First-principles data

According to r2SCAN, an extra Y atom in organosilicate glass (SiCOH) with one methyl group to each Si (charge +1, mean over cells' lowest sites) (remark: this method missed its lab check; the glass is a bond-switching model) has a distance from Y to its nearest neighbor of 2.08 angstrom.